Compound & Space group & Theory & Remark & Magnetic moment [μ_B/atom] \\
\hline
monoclinic lanthanum metaborate (LaB$_{3}$O$_{6}$) & C2/c & DFT (r2SCAN) & - & 0.00 \\
orthorhombic CoWO3(SeO4) & Pmmn, #59 & r2SCAN+U+rVV10 & - & 0.00 \\
Cs5BaMg6Mn6Bi12 & Pmm2 & DFT (r2SCAN) & - & 0.00 \\
Ba3Nb2O8 & C2/c & DFT (r2SCAN) & - & 0.00 \\
SnTcO4 & I41md & DFT (r2SCAN) & - & 0.00 \\
monoclinic LaRhB & P2$_{1}$/c & DFT (r2SCAN) & - & 0.00 \\
Cu2Sn2O5 & Pc & r2SCAN+rVV10 & - & 0.00 \\
orthorhombic Eu$_{2}$Y$_{2}$Se$_{5}$ & Pbam & DFT (r2SCAN) & the magnetic order is undecided & 0.00 \\
tetragonal Ti$_{8}$VCo & P4/m & DFT (r2SCAN) & - & 0.00 \\
cubic Co$_{3}$Ni & Pm$\bar{3}$n & DFT (r2SCAN) & - & 1.53 \\
FeB2 & I41/amd & DFT (r2SCAN) & - & 0.95 \\
orthorhombic molybdenum mononitride (MoN) & Cmc2$_{1}$ & DFT (r2SCAN) & - & 0.00 \\